DFT results

Compound, Space group, Functional, Computed electronic band gap [eV]
scandium indium telluride ScInTe₃, #160, HSE06+D3, 1.16